{"compound": "Al self-diffusion along the Σ5 (001) twist grain boundary in fcc Al", "method": "PBEsol", "remark": "the same calculation in r2SCAN missed its lab check", "Evf of Al [eV]": 0.50, "energy of formation of an Al self-interstitial [eV]": 0.98}
{"compound": "Al self-diffusion along the coincidence interface of Al(111) with N-terminated TiN(111)", "system": "13:12 surface unit cells, twist angle 16.1°, in-plane strain in TiN of -1.7% and -1.7%", "method": "r2SCAN", "remark": "this method missed its lab check; an idealized interface; may depend on the cell's width; the interface's composition is only metastable; the clean interface may be only metastable", "Evf of Al [eV]": -0.55}